ScAl7N8 in Cm, P on Al's site, an ordered alloy, on the 2a site with 4 N neighbours at a mean 1.91 Å
functional: HSE
remark: a charge may not be stable; the host's gap may be too narrow
charge-state transition level (0/−) referenced to the VBM: 4.41 eV
charge-state transition level (0/−) under the CBM: 0.96 eV
charge-state transition level (−/2−) referenced to the VBM: 4.42 eV
charge-state transition level (−/2−) under the CBM: 0.96 eV
charge-state transition level (2−/4−) referenced to the VBM: 5.14 eV
charge-state transition level (2−/4−) under the CBM: 0.24 eV

gas-phase reaction Al(N(CH3)2)2Br → Al(N(CH3)2)2 + Br
functional: ωB97M-V//PBE0-D3(BJ)
remark: not checked against measurements
molar reaction enthalpy at 298 K: 443.6 kJ/mol

Al(C2H5)2Cp adsorbed on Al-terminated Al3Ta(110)
functional: detailed balance with unit sticking on rev-vdW-DF2
remark: this method missed its lab check on binding energies; some starts fell apart, so it may be short-lived
lg(k_des/s⁻¹) at T = 200 °C: 8.9
lg(k_des/s⁻¹) at T = 300 °C: 10.5
lg(k_des/s⁻¹) at T = 400 °C: 11.5

HfO2:Mg (Pca2₁, 3.12% cation-site substitution, 1.56% of O sites vacant for charge balance), (001) layer strained biaxially by +1%, random alloy modelled by a single Hf31MgO63 SQS, no domain walls, long axis as 1 and polarization direction as 3, fluorite taken as the nonpolar reference
functional: DFT-LDA
remark: not checked against measurements
second-order elastic constant C44: 88 GPa
second-order elastic constant C55: 86 GPa
second-order elastic constant C66: 123 GPa